Simulation summary

We ran rev-vdW-DF2 on the band of the O-H stretch of hydrogen-bonded OH bonded to two Hf (one mode per cell) at the reacting site after the step N-H* + SiMe3(NMe2) → N-SiMe3* + HNMe2 on aminated monoclinic HfO₂(001) with 3.8 bridging NH₂ and 3.8 bridging OH per nm² (1.1 nm² cell) (remark: such values missed their lab check in r2SCAN+rVV10; the product may have lower forms) and found that its vibrational frequency in the harmonic approximation is 2835 cm^-1.
We ran HSE06 at r2SCAN's lattice on a pair made of B replacing Al and Ga replacing Al in wurtzite AlN (P6₃mc) (charge +1, C1 symmetry, local vibrational mode: the highest of 2) and found that its vibrational frequency in the harmonic approximation is 992 cm^-1.
When the band of the Hf-O stretch of OH bonded to Hf (the higher in wavenumber of 2 such; one mode per cell) at the reacting site after the step O-HfCl2(OH)* + H2O → O-HfCl(OH)2* + HCl (earlier: HfCl4 binds at O-H and loses Cl as HCl, then H2O replaces the grafted group's Cl with OH, releasing HCl) on hydroxylated (101) face of α-cristobalite SiO₂ with 4.9 OH nm⁻² present as single silanols (1.6 nm² cell) is calculated with rev-vdW-DF2 (remark: such values missed their lab check in r2SCAN+rVV10; the product may have lower forms; less sure, as it couples to atoms that were held), the vibrational frequency in the harmonic approximation is 700 cm^-1.
When a pair made of F replacing S and the H interstitial in 2H-MoS₂ (P6₃/mmc) (2H polytype, at the measured lattice, charge -1, Cs symmetry, local vibrational mode: the 2nd highest of 4) is calculated with HSE, the vibrational frequency in the harmonic approximation is 1099 cm^-1.
When a pair made of the H interstitial and the H interstitial in 3C-SiC (F4̄3m) (3C polytype, charge 0, Cs symmetry, local vibrational mode: the highest of 5, mainly a stretch of C-H) is calculated with RPBE at r2SCAN's lattice (remark: rough, as the stretch pulls hard on its neighbours), the vibrational frequency in the harmonic approximation is 3167 cm^-1.
We ran r²SCAN on a pair made of Li replacing Ga and Mn replacing Ga in wurtzite GaN (P6₃mc) (charge 0, Cs symmetry, local vibrational mode: the 7th highest of 7, in a phonon gap) (remark: its lab check passed, but had no case like this) and found that its vibrational frequency in the harmonic approximation is 382 cm^-1 and its harmonic frequency with ⁶Li replacing ⁷Li at the defect's Li site is 408 cm^-1.
When the band of the skeletal bend at CH bonded to two C and Co (mixed with the antisymmetric Co-C stretch of CH bonded to two C and Co; 2 modes per cell) at the reacting site after the step CoCp(CO)2 → Co(C5H5)(CO)* + CO* on Ru(0001) (clean) (1.0 nm² cell) is calculated with r2SCAN+rVV10 (remark: such values missed their lab check in r2SCAN+rVV10; the product may have lower forms), the intensity-weighted centroid of the harmonic frequencies is 594 cm^-1 and the ν̃_harm with H replaced by ²H is 524 cm^-1.
We ran GGA-PBEsol on the band of the W-C stretch of CH bonded to two C and W (mixed with the symmetric W-C stretch of CH bonded to two C and two W; C-C stretch of CH bonded to two C and W; the lower in wavenumber of 2 such; one mode per cell) at the reacting site after the step RuCp2 → Ru(C5H5)* + C5H5* on W(110) (clean) (1.1 nm² cell) (remark: such values missed their lab check in r2SCAN+rVV10; the product may have lower forms) and found that its vibrational frequency in the harmonic approximation is 373 cm^-1.